- SiO2 on the polar faces of 4H-SiC, C atom (bonded to 1 C at 1.67 Å and 3 Si at 1.93 to 1.94 Å; bonded to the added C; 5.9 Å into the 4H-SiC from the interface at the C face (000-1) of 4H-SiC) at C on Si's site (charge 0; 6.4 Å into the 4H-SiC from the interface at the C face (000-1) of 4H-SiC) in a stack: HSE (remark: one small model of the interface) intrinsic-atomic-orbital (IAO) charge of C (ground state) -0.76 e